Calculated properties

Formula	System	Functional	Remark	Mean tilt of the tails from the surface normal [degrees]
pristine Mo(110)	ordered monolayer of the alkyne C10H18 (R-C≡CH → RCC* + ½ H2, R = octyl), 4.09 molecules per square nanometre, with 2 in the computational cell	rev-vdW-DF2	this kind of calculation missed its lab check; such tilts were far too large	41.5
bare anatase TiO2(101)	ordered monolayer of the thiol C10H5F17S (R-SH → RS* + H*, R = 1H,1H,2H,2H-perfluorodecyl, H* on a surface anion), 3.45 molecules per nm², 2 per cell	rev-vdW-DF2	this kind of calculation missed its lab check; such tilts were far too large; protons moved, so the layer isn't quite the equation's product	28.5
hydroxylated α-Al2O3(0001) surface with 15.3 bridging OH groups per nm²	ordered monolayer of the aminosilane C12H29NSi (O-H* + R-SiMe2(NMe2) → O-SiMe2R* + HNMe2, R = octyl), 2.04 molecules per square nanometre, with 2 in the computational cell	rev-vdW-DF2	this kind of calculation missed its lab check; such tilts were far too large	56
hydroxylated α-quartz SiO2(0001) (9.7 geminal silanols/nm²)	ordered monolayer of the aminosilane C8H21NSi (O-H* + R-SiMe2(NMe2) → O-SiMe2R* + HNMe2, R = butyl), 2.44 molecules per square nanometre, with 2 in the computational cell	rev-vdW-DF2	this kind of calculation missed its lab check; such tilts were far too large	30
bare Cu(111)	ordered monolayer of the phosphonic acid C6H7O3P (R-PO(OH)2 → RPO3* + H2, R = phenyl), 5.21 molecules per nm², 2 per cell	rev-vdW-DF2	this kind of calculation missed its lab check; such tilts were far too large; includes a rearrangement of the surface; without spin, though the layer may be magnetic	17
unmodified HfO2(001) in the monoclinic phase	ordered monolayer of the carboxylic acid C9H18O2 (R-COOH → RCOO* + H*, R = octyl, H* on a surface anion), 2.53 molecules per square nanometre, with 2 in the computational cell	rev-vdW-DF2	this kind of calculation missed its lab check; such tilts were far too large; includes a rearrangement of the surface	68
bare Ru(0001)	ordered monolayer of the alkyne C8H6 (R-C≡CH → RCC* + ½ H2, R = phenyl), 4.54 molecules per nm², 2 per cell	rev-vdW-DF2	this kind of calculation missed its lab check; such tilts were far too large	17.5
H-passivated Si(111) surface with one H per top-layer Si	ordered monolayer of the alkyne C14H26 (Si-H* + R-C≡CH → Si-CH=CHR*, R = dodecyl), 5.21 molecules per square nanometre, with 2 in the computational cell	rev-vdW-DF2	this kind of calculation missed its lab check; such tilts were far too large	40
pristine W(110)	ordered monolayer of the alcohol C12H26O (R-OH → RO* + ½ H2, R = dodecyl), 4.04 molecules per square nanometre, with 2 in the computational cell	rev-vdW-DF2	this kind of calculation missed its lab check; such tilts were far too large	45
pristine Au(111)	ordered monolayer of the carboxylic acid C13H26O2 (R-COOH → RCOO* + ½ H2, R = dodecyl), 5.49 molecules per square nanometre, with 2 in the computational cell	rev-vdW-DF2	this kind of calculation missed its lab check; such tilts were far too large; without the herringbone reconstruction	29